Relaxed structures from a DFT study of Cd on Al's site at the threading screw (c-type) dislocation in AlN (P63mc)

They can include metastable forms and reference structures, such as a clean host or a free molecule. Learned potentials proposed many of the starting structures, and made any amorphous part.

The defect in the dipole's cell (Al335CdN336, charge -1), relaxed in r2SCAN:
672
Lattice="17.0646 -18.8737 2.4891 20.2065 18.8737 -2.4891 0 0 9.9566" pbc="T T T"
N 26.647 11.684 -1.412
N 15.876 14.312 -1.351
N 17.388 11.664 -1.336
N 20.465 11.691 -1.203
N 23.557 11.693 -1.23
N 18.918 14.405 -1.09
Al 14.234 9.891 -1.03
N 22.013 14.403 -1.039
Al 26.672 9.881 -0.869
Al 15.803 7.224 -0.828
Al 17.356 9.882 -0.768
Al 15.807 12.542 -0.83
N 20.455 17.109 -0.777
Al 25.117 7.19 -0.747
Al 20.456 9.887 -0.653
Al 23.562 9.888 -0.688
Al 25.12 12.578 -0.668
Al 17.349 4.505 -0.559
Al 18.903 7.189 -0.65
Al 22.011 7.188 -0.623
Al 18.901 12.586 -0.621
Al 22.009 12.584 -0.568
Al 20.456 4.496 -0.47
Al 23.575 4.489 -0.527
Al 17.335 15.271 -0.501
Al 20.453 15.277 -0.376
Al 18.904 1.81 -0.235
Al 22.019 1.805 -0.231
N 34.374 1.817 -0.225
N 4.913 4.506 -0.102
N 31.193 1.867 0.033
Al 1.799 0.884 0.105
Al 4.897 0.883 0.1
N 7.978 4.612 0.099
Al 14.116 -0.919 0.199
Al 35.954 0.881 0.162
N 9.334 2.074 0.177
N 32.841 4.526 0.229
Al 26.545 -0.955 0.262
Al 7.94 0.928 0.257
Al 32.766 0.896 0.291
N 9.595 7.2 0.399
Al 15.768 -3.576 0.495
Al 25.075 -3.604 0.505
Al 6.452 3.596 0.487
N 11.149 9.877 0.535
N 11.068 -4.498 0.606
N 29.769 -4.53 0.635
N 11.158 4.502 0.588
Al 29.635 -1.529 0.72
Al 11.064 1.503 0.675
N 29.716 4.514 0.687
Al 12.666 -3.524 0.827
Al 7.977 6.348 0.808
N 12.71 7.201 0.756
Al 26.595 -6.361 0.876
Al 28.062 -3.805 0.913
Al 31.319 3.537 0.92
Al 9.447 3.773 0.885
N 28.189 7.197 0.883
N 14.261 9.893 0.871
N 12.873 1.963 1.039
N 26.635 9.879 1.03
N 7.981 -4.484 1.063
N 31.458 -1.954 1.132
N 26.611 4.501 1.115
N 14.282 4.554 1.095
N 15.819 7.209 1.073
N 25.082 7.192 1.149
N 17.37 9.891 1.13
N 15.829 12.578 1.063
Al 11.133 -6.282 1.185
N 9.564 -1.736 1.23
N 28.171 1.786 1.235
Al 11.119 6.305 1.165
N 20.455 9.893 1.247
N 23.544 9.896 1.212
N 25.095 12.596 1.234
Al 9.575 -8.988 1.325
Al 29.737 -6.307 1.257
N 17.346 4.473 1.341
Al 29.783 6.286 1.288
N 18.905 7.18 1.251
N 21.996 7.184 1.279
Al 12.674 9 1.31
N 18.915 12.605 1.278
N 22.005 12.601 1.332
N 4.906 -4.476 1.355
N 20.443 4.472 1.431
N 23.541 4.476 1.376
N 17.36 15.317 1.391
Al 9.567 -3.617 1.519
N 6.432 -1.774 1.537
Al 28.224 8.983 1.471
Al 14.227 11.694 1.456
N 20.46 15.303 1.522
Al 8.018 -6.3 1.558
Al 31.343 -3.702 1.597
N 15.768 1.749 1.578
N 25.064 1.776 1.554
Al 28.201 3.636 1.565
Al 12.705 3.684 1.558
Al 14.238 6.347 1.571
Al 26.66 6.302 1.637
Al 15.79 9.009 1.615
N 3.354 -1.769 1.681
N 34.399 -1.746 1.663
N 18.878 1.769 1.666
N 21.982 1.77 1.67
Al 25.106 8.984 1.72
Al 17.346 11.686 1.744
Al 26.655 11.652 1.671
Al 15.753 14.392 1.722
Al 17.336 6.298 1.81
Al 18.897 8.987 1.798
Al 22.003 8.988 1.835
Al 23.557 11.683 1.848
Al 6.47 -3.609 1.924
Al 15.773 3.609 1.912
Al 20.447 6.291 1.91
Al 23.555 6.292 1.858
Al 20.449 11.688 1.874
N 17.297 -0.928 1.989
N 20.41 -0.924 1.974
N 23.496 -0.933 2
N 1.797 0.926 2.005
N 4.901 0.931 2.005
Al 25.109 3.606 1.952
Al 18.882 14.389 1.983
Al 22.003 14.378 2.037
Al 3.359 -3.6 2.086
N 14.092 -0.974 2.119
N 26.495 -0.946 2.115
N 7.947 0.942 2.122
N 35.943 0.932 2.057
Al 18.885 3.601 2.071
Al 21.997 3.599 2.083
Al 7.882 -0.884 2.233
Al 10.669 -0.711 2.209
Al 29.373 0.823 2.152
Al 14.137 0.949 2.187
Al 26.537 0.879 2.231
N 32.726 0.988 2.2
N 18.868 -14.375 2.342
N 18.866 -3.61 2.257
N 21.976 -3.616 2.27
Al 4.893 -0.911 2.347
Al 17.316 0.912 2.333
Al 23.528 0.907 2.344
Al 20.453 17.07 2.296
N 15.748 -14.369 2.44
N 20.425 -6.297 2.437
N 15.75 -3.615 2.39
N 25.082 -3.632 2.412
Al 32.768 -0.95 2.356
Al 1.797 -0.91 2.392
N 29.402 -0.897 2.362
Al 35.947 -0.912 2.408
Al 20.43 0.91 2.362
N 10.975 1.005 2.438
N 6.472 3.621 2.392
N 17.316 -11.685 2.523
N 20.425 -11.68 2.489
N 18.872 -8.989 2.523
N 17.317 -6.297 2.493
N 23.536 -6.31 2.528
N 23.52 -11.651 2.606
N 15.768 -8.996 2.638
N 21.977 -8.982 2.552
N 14.206 -11.667 2.703
N 25.094 -9.004 2.73
N 14.209 -6.335 2.695
N 12.637 -3.678 2.733
Al 15.739 -1.765 2.728
Al 18.863 -1.78 2.662
Al 21.96 -1.785 2.673
Al 3.349 1.781 2.686
N 9.552 3.698 2.745
N 8.023 6.326 2.708
N 26.637 -6.339 2.776
N 28.165 -3.705 2.768
Al 25.018 -1.795 2.788
Al 6.433 1.786 2.782
Al 34.377 1.759 2.818
N 31.293 3.686 2.824
Al 17.315 -15.296 2.89
Al 20.419 -15.296 2.865
N 12.645 -8.986 2.893
Al 20.423 -4.479 2.909
Al 18.875 -12.598 3.041
N 11.08 -11.669 3.003
Al 17.326 -4.477 2.967
Al 23.522 -4.491 2.989
Al 28.026 -1.846 3.017
Al 4.905 4.485 2.974
Al 14.21 -15.299 3.063
Al 15.774 -12.596 3.146
Al 21.968 -12.588 3.084
Al 20.425 -9.889 3.11
Al 18.879 -7.184 3.072
Al 21.971 -7.18 3.095
N 11.086 -6.299 3.086
Al 9.492 1.854 3.051
N 11.159 6.28 3.065
Al 17.333 -9.898 3.15
Al 23.511 -9.873 3.222
N 9.536 -8.985 3.223
Al 15.791 -7.202 3.198
N 29.761 -6.315 3.155
Al 14.242 -4.535 3.179
Al 7.975 4.524 3.231
N 29.738 6.303 3.189
N 12.711 8.976 3.211
Al 14.232 -9.886 3.334
Al 25.064 -7.203 3.271
Al 26.6 -4.528 3.268
Al 12.726 -1.955 3.318
Al 32.896 4.537 3.268
Al 12.675 -12.578 3.391
N 9.426 -3.723 3.388
N 31.324 -3.695 3.43
Al 31.399 1.953 3.41
N 28.073 3.725 3.442
N 28.194 8.992 3.371
N 14.268 11.684 3.356
Al 26.63 -9.881 3.47
Al 12.681 -7.199 3.483
N 7.959 -6.328 3.458
N 12.672 3.528 3.455
N 14.252 6.275 3.466
N 26.61 6.332 3.539
Al 9.566 7.196 3.471
N 15.811 8.981 3.513
Al 11.125 -9.892 3.631
Al 28.179 -7.198 3.574
N 25.083 8.996 3.621
Al 11.127 9.896 3.615
N 17.374 11.683 3.64
N 26.639 11.671 3.572
N 15.843 14.403 3.62
Al 11.102 -4.512 3.672
Al 29.726 -4.513 3.728
Al 11.075 4.502 3.686
N 17.35 6.27 3.708
N 18.91 8.976 3.697
N 22.001 8.984 3.736
N 23.553 11.699 3.748
Al 9.569 -7.207 3.843
N 6.432 -3.575 3.834
N 10.964 -1.369 3.803
N 29.629 1.377 3.827
N 15.788 3.565 3.803
Al 29.751 4.503 3.751
N 20.447 6.273 3.809
N 23.536 6.279 3.76
Al 12.665 7.197 3.845
N 20.463 11.69 3.775
N 25.071 3.577 3.862
Al 14.228 9.898 3.947
N 18.924 14.397 3.886
N 22.018 14.403 3.939
N 3.345 -3.572 3.986
N 18.886 3.574 3.969
N 21.982 3.572 3.983
Al 28.218 7.201 3.953
N 7.906 -0.867 4.079
N 14.128 0.868 4.101
N 26.546 0.864 4.086
Al 14.201 4.493 4.148
Al 15.778 7.198 4.149
Al 26.664 9.876 4.113
Al 15.793 12.592 4.117
Al 7.969 -4.594 4.179
Al 9.288 -2.054 4.211
N 4.886 -0.876 4.246
N 32.911 -0.74 4.242
N 17.309 0.878 4.226
N 23.515 0.875 4.244
Al 27.944 2.032 4.235
Al 26.613 4.585 4.232
Al 25.093 7.216 4.234
Al 17.342 9.889 4.204
N 20.492 17.106 4.198
Cd 30.702 -1.573 4.268
N 1.806 -0.877 4.289
N 35.983 -0.87 4.297
N 20.424 0.88 4.261
Al 12.466 1.771 4.26
Al 18.888 7.19 4.326
Al 20.448 9.888 4.325
Al 23.554 9.896 4.292
Al 25.119 12.582 4.31
Al 4.903 -4.503 4.433
Al 17.317 4.497 4.416
Al 21.997 7.193 4.357
Al 18.9 12.583 4.356
Al 22.008 12.586 4.411
Al 20.436 4.497 4.508
Al 23.542 4.5 4.454
Al 17.359 15.277 4.469
N 15.805 -1.822 4.623
N 18.89 -1.81 4.56
N 21.997 -1.813 4.574
N 3.383 1.81 4.586
Al 15.71 1.806 4.598
Al 20.462 15.276 4.598
Al 6.434 -1.808 4.674
N 25.122 -1.816 4.691
Al 34.366 -1.779 4.701
N 6.519 1.808 4.683
Al 18.865 1.809 4.736
Al 25.073 1.802 4.679
N 34.462 1.855 4.714
N 17.312 -15.261 4.79
N 20.426 -15.262 4.765
N 20.438 -4.5 4.81
Al 3.351 -1.808 4.765
Al 21.98 1.806 4.752
N 18.877 -12.578 4.941
N 17.33 -4.505 4.866
N 23.558 -4.507 4.892
N 28.265 -1.87 4.883
N 9.699 1.856 4.909
N 4.939 4.497 4.877
N 14.194 -15.256 4.956
N 15.762 -12.573 5.045
N 21.985 -12.572 4.985
N 17.329 -9.895 5.05
N 20.434 -9.885 5.011
N 18.882 -7.194 4.972
N 21.992 -7.19 4.996
N 23.54 -9.878 5.121
N 15.789 -7.224 5.096
N 14.267 -4.612 5.075
Al 17.348 -0.88 5.061
Al 20.442 -0.883 5.053
Al 23.551 -0.882 5.089
Al 1.821 0.884 5.082
Al 4.935 0.88 5.089
Al 35.996 0.887 5.125
N 8.057 4.513 5.121
Al 17.303 -17.094 5.198
N 14.212 -9.873 5.232
N 25.105 -7.207 5.168
N 26.678 -4.526 5.159
N 12.915 -2.073 5.151
Al 14.307 -0.924 5.226
Al 26.733 -0.921 5.194
Al 8.128 0.923 5.186
N 31.56 2.067 5.248
N 32.914 4.623 5.165
N 12.655 -12.532 5.282
Al 18.89 -3.577 5.336
Al 21.993 -3.581 5.347
Al 32.972 0.903 5.314
Al 18.871 -14.397 5.42
N 26.667 -9.889 5.369
N 12.651 -7.202 5.385
N 9.61 7.191 5.368
Al 15.769 -14.397 5.518
N 11.093 -9.884 5.531
N 28.236 -7.199 5.473
Al 20.435 -6.277 5.516
Al 15.793 -3.593 5.456
Al 25.1 -3.585 5.499
Al 6.478 3.579 5.481
N 11.156 9.876 5.514
Al 17.332 -11.697 5.6
Al 20.425 -11.689 5.567
Al 18.884 -8.985 5.6
Al 21.976 -8.977 5.633
Al 17.342 -6.284 5.568
Al 23.537 -6.281 5.611
N 11.091 -4.501 5.571
N 29.822 -4.471 5.641
N 11.179 4.5 5.579
Al 23.512 -11.671 5.694
Al 15.798 -9 5.718
N 9.54 -7.198 5.744
Al 11.187 -1.495 5.653
Al 29.83 1.492 5.716
N 29.735 4.505 5.654
N 12.707 7.189 5.742
Al 14.238 -11.672 5.776
Al 25.081 -8.988 5.809
Al 14.269 -6.346 5.788
Al 26.641 -6.294 5.848
Al 28.206 -3.525 5.829
Al 9.581 3.53 5.806
Al 8.018 6.293 5.779
N 14.263 9.88 5.847
Al 12.801 -3.768 5.862
Al 31.449 3.766 5.949
N 28.189 7.209 5.854
Al 12.68 -8.993 5.971
N 9.379 -1.959 6.023
N 14.27 4.487 6.031
N 15.813 7.188 6.045
N 26.646 9.902 6.012
N 15.852 12.537 6.016
Al 11.126 -11.68 6.089
N 7.97 -4.55 6.083
N 28.012 1.95 6.054
N 26.609 4.552 6.136
N 25.08 7.211 6.134
N 17.374 9.872 6.103
Al 11.131 -6.3 6.15
Al 29.746 -6.256 6.236
N 12.687 1.741 6.198
Al 11.116 6.286 6.155
N 18.907 7.175 6.227
N 20.459 9.891 6.226
N 23.547 9.905 6.192
N 25.107 12.608 6.209
Al 9.576 -8.992 6.301
N 4.907 -4.47 6.333
N 17.347 4.476 6.319
Al 29.78 6.3 6.254
N 21.999 7.184 6.258
Al 12.677 8.99 6.288
N 18.923 12.596 6.258
N 22.012 12.603 6.311
N 20.448 4.471 6.409
N 23.544 4.473 6.354
Al 28.23 8.995 6.45
Al 14.241 11.676 6.427
N 17.391 15.304 6.375
Al 9.546 -3.678 6.543
N 31.46 -1.668 6.529
N 15.817 1.777 6.502
Al 12.683 3.622 6.488
Al 14.233 6.303 6.525
N 20.476 15.303 6.498
Al 8.013 -6.34 6.56
Al 31.348 -3.544 6.57
N 34.504 -1.766 6.606
N 6.485 -1.746 6.57
N 25.11 1.745 6.579
N 18.896 1.771 6.637
Al 28.189 3.67 6.594
Al 26.66 6.338 6.636
Al 15.789 8.992 6.587
Al 26.678 11.686 6.649
N 3.378 -1.766 6.666
N 22.001 1.767 6.654
Al 25.111 9.002 6.703
Al 17.363 11.657 6.72
Al 15.852 14.283 6.721
Al 17.338 6.297 6.787
Al 23.559 6.293 6.837
Al 18.903 8.98 6.775
Al 22.008 8.989 6.814
Al 23.567 11.691 6.826
Al 6.477 -3.604 6.904
Al 15.78 3.613 6.889
Al 25.117 3.599 6.931
Al 20.451 6.29 6.888
Al 20.459 11.684 6.853
N 17.345 -0.928 6.967
N 20.445 -0.924 6.954
N 23.561 -0.933 6.983
N 1.828 0.927 6.983
N 4.947 0.932 6.984
N 35.998 0.937 7.033
Al 18.892 3.602 7.046
Al 18.911 14.377 6.966
Al 22.02 14.38 7.016
N 17.337 -17.056 7.096
Al 3.366 -3.598 7.068
N 26.763 -0.983 7.114
N 14.303 -0.937 7.09
N 8.154 0.977 7.107
Al 22.004 3.597 7.064
N 18.884 -3.61 7.236
N 21.996 -3.616 7.246
Al 8.115 -0.945 7.176
Al 11.572 0.727 7.178
Al 14.363 0.89 7.199
Al 26.737 0.93 7.194
N 32.948 0.964 7.199
N 18.885 -14.373 7.32
Al 4.936 -0.908 7.329
Al 33.035 -0.878 7.306
Al 17.355 0.914 7.308
Al 20.45 0.91 7.341
Al 23.564 0.906 7.33
Al 20.477 17.068 7.28
N 15.776 -14.354 7.417
N 20.435 -6.298 7.415
N 15.775 -3.618 7.362
N 25.113 -3.628 7.394
N 11.279 -0.99 7.41
Al 1.826 -0.908 7.371
Al 36.013 -0.908 7.377
Al 30.327 -0.606 7.379
N 6.494 3.617 7.376
N 17.329 -11.678 7.5
N 20.438 -11.683 7.468
N 18.881 -8.989 7.501
N 21.988 -8.989 7.532
N 17.328 -6.299 7.469
N 23.548 -6.306 7.509
N 29.888 1.091 7.537
N 23.546 -11.68 7.59
N 15.778 -8.986 7.617
Al 18.894 -1.78 7.643
Al 21.999 -1.784 7.648
N 14.228 -11.636 7.675
N 25.102 -9.008 7.705
N 14.225 -6.321 7.689
N 26.657 -6.345 7.737
N 12.696 -3.692 7.721
N 28.232 -3.683 7.738
Al 15.813 -1.782 7.749
Al 25.125 -1.776 7.724
Al 3.378 1.782 7.661
Al 6.505 1.768 7.717
N 9.609 3.68 7.711
N 8.035 6.333 7.671
Al 20.436 -15.297 7.842
Al 34.463 1.796 7.831
N 31.351 3.728 7.812
Al 17.333 -15.292 7.868
N 12.649 -8.976 7.871
Al 17.341 -4.482 7.942
Al 20.438 -4.479 7.887
Al 14.24 -15.273 8.024
Al 18.884 -12.597 8.019
N 11.091 -11.658 7.992
Al 18.887 -7.184 8.05
Al 23.541 -4.482 7.971
Al 12.756 -1.846 8.023
Al 4.917 4.477 7.955
Al 15.787 -12.583 8.121
Al 21.981 -12.597 8.066
Al 17.34 -9.893 8.13
Al 20.432 -9.891 8.089
Al 21.982 -7.183 8.073
N 11.09 -6.273 8.051
N 29.782 -6.312 8.136
Al 31.418 1.893 8.128
N 11.163 6.298 8.056
Al 23.525 -9.89 8.198
N 9.54 -8.966 8.202
Al 15.802 -7.195 8.185
Al 25.078 -7.205 8.24
Al 14.272 -4.518 8.206
Al 26.632 -4.536 8.198
Al 8.003 4.536 8.159
N 29.742 6.293 8.153
N 12.714 8.982 8.188
Al 14.243 -9.866 8.313
Al 28.158 -1.957 8.318
Al 9.519 1.959 8.3
Al 32.93 4.538 8.296
N 28.198 8.984 8.349
N 14.273 11.67 8.33
Al 12.713 -12.524 8.377
Al 26.635 -9.891 8.444
N 9.578 -3.52 8.441
N 12.825 3.725 8.358
N 14.293 6.328 8.426
Al 12.684 -7.187 8.457
Al 28.19 -7.197 8.549
N 8 -6.269 8.455
N 31.445 -3.735 8.454
N 28.22 3.544 8.49
N 26.649 6.282 8.531
Al 9.566 7.195 8.454
N 15.825 8.992 8.489
Al 11.127 -9.877 8.611
Al 11.146 4.513 8.645
N 25.098 8.983 8.6
Al 11.121 9.88 8.593
Al 11.175 -4.493 8.669
Al 29.776 -4.52 8.7
Al 29.818 4.505 8.749
N 17.365 6.278 8.69
N 23.551 6.27 8.736
N 18.92 8.971 8.676
N 22.008 8.98 8.714
Al 9.586 -7.187 8.834
N 6.463 -3.56 8.795
N 11.283 1.377 8.779
N 15.82 3.578 8.799
N 25.104 3.561 8.822
N 20.459 6.271 8.788
Al 12.682 7.208 8.812
N 29.877 -1.336 8.881
N 18.909 3.574 8.946
Al 28.233 7.191 8.941
N 3.365 -3.571 8.966
N 14.343 0.871 9.046
N 22.005 3.571 8.962
Al 8.05 -4.485 9.137
N 8.122 -0.864 9.091
N 26.752 0.859 9.104
Al 14.282 4.597 9.147
N 4.941 -0.875 9.222
N 32.981 -0.849 9.167
N 17.367 0.879 9.207
N 20.455 0.88 9.24
N 23.57 0.874 9.223
Al 28.428 1.766 9.245
Al 12.96 2.058 9.183
Al 26.689 4.489 9.187
Al 31.58 -2.04 9.256
Al 9.784 -1.766 9.252
N 1.826 -0.877 9.27
N 36.008 -0.872 9.277
Al 4.933 -4.491 9.409
N 18.86 -1.808 9.543
N 21.966 -1.816 9.545
Al 6.539 -1.801 9.59
N 25.039 -1.838 9.614
N 3.353 1.811 9.56
N 6.44 1.824 9.613
Al 15.817 1.812 9.638
Al 25.177 1.795 9.608
N 20.44 -15.262 9.742
Al 3.385 -1.805 9.736
N 15.726 -1.806 9.65
Al 34.45 -1.802 9.726
N 17.329 -15.256 9.769
N 17.304 -4.496 9.845
N 20.422 -4.499 9.788
N 14.222 -15.237 9.93
N 18.879 -12.575 9.919
N 23.53 -4.516 9.87
N 12.545 -1.853 9.88
N 15.769 -12.562 10.022
N 21.988 -12.579 9.965
N 17.323 -9.883 10.03
N 20.429 -9.885 9.989
N 18.871 -7.19 9.951
N 21.979 -7.194 9.972
Al 20.421 -0.883 10.031
N 23.531 -9.888 10.095
N 15.764 -7.193 10.081
N 25.076 -7.243 10.139
N 26.586 -4.645 10.092
N 14.187 -4.511 10.097
N 27.907 -2.129 10.14
Al 17.31 -0.878 10.05
Al 23.511 -0.888 10.053
Al 17.336 -17.089 10.179
N 14.21 -9.865 10.212
N 12.671 -12.532 10.275
N 26.662 -9.896 10.347
Al 18.872 -3.576 10.314
Al 21.975 -3.581 10.325
Al 18.883 -14.393 10.398
N 12.637 -7.191 10.354
Al 15.786 -14.383 10.494
Al 20.428 -11.689 10.545
N 11.093 -9.879 10.509
N 28.217 -7.221 10.452
Al 20.426 -6.276 10.493
Al 17.335 -11.688 10.579
Al 18.88 -8.982 10.579
Al 21.972 -8.98 10.608
Al 17.33 -6.275 10.551
Al 23.524 -6.291 10.583
Al 23.515 -11.677 10.663
Al 15.789 -8.981 10.698
N 9.543 -7.19 10.731
Al 14.246 -11.664 10.763
Al 25.067 -9.008 10.786
Al 14.228 -6.291 10.76
Al 12.678 -8.982 10.949
Al 11.129 -11.678 11.062
N 17.304 -17.061 12.08
